Computed values

Within HSE06, Hg substituting for Cd in CdNaSb (space group P4/nmm) (1 out of 8) is found to have a calculated widest gap in the density of states around E$_{F}$ of 0.257 eV and a calculated HOMO-LUMO energy gap ΔE$_{HL}$ of 0.257 eV.
Within r2SCAN+SOC, a neutral Ru vacancy in La$_{2}$PdRu (space group Fm$\bar{3}$m) (supercell size: 32 atoms, reference: pure elements) is found to have an E$_{f}$ of -0.10 eV.
CrSe$_{4}$Te (space group P2/m) was studied in HSE06, where its calculated VBM–CBM gap equals 0.00 eV.
A 2D slab of BrClZr (space group P2$_{1}$/m) (1 ML) was studied in r2SCAN+D3(BJ), where its orientationally averaged effective hole mass (harmonic average) equals 0.991 m0.
Within r²SCAN, Pb substituting for Si in Ba$_{2}$Pt$_{5}$Si (space group I4mm) (1 out of 4) is found to have a DOS near E$_{F}$ (about ±0.4 eV) of 0.341 states/eV per atom.
Within HISS+SOC, the (001) surface of MgBi2O6 (space group P42/mnm) (4.9 Å film) is found to have an electron affinity χ of 5.26 eV.
Sn substituting for As (8-fold site) in As$_{3}$RbZn$_{4}$ (space group P4/mmm) (1 out of 12) was studied in r²SCAN, where its cell parameter a equals 4.145 angstrom, its c equals 10.53 angstrom, its average bond length at the dopant site (8 nearest neighbors) equals 2.715 angstrom and its volumetric strain based on volume per atom equals 1.017 %.
Within HSE06, the (001) Ba$_{2}$O$_{4}$Sc surface (space group I4/mmm) (slab thickness = 6.6 Å) (remark: doubtful: it includes the strain energy of another functional's geometry) is found to have a surface energy of 0.49 J m-2.
A neutral Ga vacancy in FeCoGa2 (space group P4/mmm) (32-atom cell, from the pure elements) was studied in r²SCAN, where its E$_{f}$ equals 1.04 eV.
Within LAK, neutral Se on the Pt site in PtSe$_{2}$TaTe$_{2}$ (space group P$\bar{3}$m1) (cell size N$_{atoms}$ = 24) is found to have a DOS near E$_{F}$ (about ±0.4 eV) of 0.349 states/eV per atom.
Within r²SCAN, a neutral P vacancy (site 2 of 4) in AsGa$_{3}$In$_{2}$P$_{4}$ (space group Imm2) (supercell size: 30 atoms, reference: pure elements) is found to have an E$_{f}$ of 2.58 eV.
Within HSE06, the neutral Ar interstitial in monoclinic Ba$_{2}$CuO$_{7}$Si$_{2}$ (cell size N$_{atoms}$ = 24) is found to have a calculated HOMO-LUMO energy gap ΔE$_{HL}$ of 3.508 eV, a net spin magnetization integrated over the cell of 2 Bohr magnetons and a maximum spin magnetic moment on a single atom of 0.756 Bohr magnetons.